compound & symmetry & theory & remark & result & measured \\
\hline
antifluorite Li2S & Fm-3m, No. 225 & DFT (PBE) & - & relative permittivity εr (electronic contribution, averaged over directions) 3.851; long-wavelength refractive index n∞ averaged over polarisation directions 1.962; birefringence (ne − no) 0.000 & - \\
NaLi3C2O6 & C2/m, No. 12 & DFT (PBE) & - & relative permittivity εr (electronic contribution, averaged over directions) 2.303; long-wavelength refractive index n∞ averaged over polarisation directions 1.518 & - \\
InGaAlBN4 & Pm, No. 6 & DFT (PBE) & - & relative permittivity εr (electronic contribution, averaged over directions) 6.267 & - \\
ordered K2Se2.5S0.5 & Cm, No. 8 & r²SCAN+D3(BJ) & doubtful & relative permittivity εr (electronic contribution, averaged over directions) 5.105; long-wavelength refractive index n∞ averaged over polarisation directions 2.260 & - \\
CsRbLi4I6 & C2/m, No. 12 & DFT (PBE) & - & relative permittivity εr (electronic contribution, averaged over directions) 3.315; long-wavelength refractive index n∞ averaged over polarisation directions 1.821 & - \\
BaSrZr2O6 & I-42m & DFT (PBEsol) & - & relative permittivity εr (electronic contribution, averaged over directions) 4.821; long-wavelength refractive index n∞ averaged over polarisation directions 2.196; birefringence (ne − no) 0.027 & - \\
Pb2TiSnO6 & Fm-3m, No. 225 & DFT (PBE) & - & relative permittivity εr (electronic contribution, averaged over directions) 7.102; long-wavelength refractive index n∞ averaged over polarisation directions 2.665; birefringence (ne − no) 0.000 & - \\
Mg2CdZnS2O2 & Pm, No. 6 & DFT (PBEsol) & doubtful & relative permittivity εr (electronic contribution, averaged over directions) 5.017; long-wavelength refractive index n∞ averaged over polarisation directions 2.240 & - \\
ordered HfSe0.5S1.5 & P-3m1, No. 164 & PBE+D3(BJ) & doubtful & relative permittivity εr (electronic contribution, averaged over directions) 10.00; long-wavelength refractive index n∞ averaged over polarisation directions 3.162 & - \\
Y2Sc3Al2InN8 & Pmm2, No. 25 & DFT (r2SCAN) & doubtful & relative permittivity εr (electronic contribution, averaged over directions) 7.995; long-wavelength refractive index n∞ averaged over polarisation directions 2.828 & - \\
ScHgGaO4 & R3m & DFT (LDA) & doubtful & relative permittivity εr (electronic contribution, averaged over directions) 5.816; long-wavelength refractive index n∞ averaged over polarisation directions 2.412 & - \\
HfZrTi2O8 & Imm2, No. 44 & DFT (PBEsol) & - & relative permittivity εr (electronic contribution, averaged over directions) 6.288; long-wavelength refractive index n∞ averaged over polarisation directions 2.508 & - \\
rock-salt LiCl & Fm-3m & DFT (LDA) & - & relative permittivity εr (electronic contribution, averaged over directions) 3.063; long-wavelength refractive index n∞ averaged over polarisation directions 1.750; birefringence (ne − no) 0.000 & electronic permittivity 2.8 (from n squared), refractive index 1.662 (NaCl type, at 589 nm, 291 K) \\
HfZr2TiO8 & Amm2, No. 38 & PBE+U & - & relative permittivity εr (electronic contribution, averaged over directions) 5.880; long-wavelength refractive index n∞ averaged over polarisation directions 2.425 & - \\
Y3GaO6 & R3, No. 146 & DFT (PBEsol) & - & relative permittivity εr (electronic contribution, averaged over directions) 4.359; long-wavelength refractive index n∞ averaged over polarisation directions 2.088; birefringence (ne − no) -0.062 & - \\
B2PN & Cm, No. 8 & DFT (r2SCAN) & - & relative permittivity εr (electronic contribution, averaged over directions) 7.361; long-wavelength refractive index n∞ averaged over polarisation directions 2.713 & - \\